First-principles data

initially unpassivated aluminum (100) surface with chlorine adsorbed to an areal density of 3.1 atoms/nm², 1.27 nm² slab cell / r2SCAN+rVV10 (remark: a rebuilt layer, which a real surface needn't reach; from a provisional projection) / mean ICOHP of the intact back bonds to Al before the modification (surface Al bonded to 1 Cl of the added atoms) -1.94 eV / mean ICOHP of the intact back bonds to Al after the modification (surface Al bonded to 1 Cl of the added atoms) -2.12 eV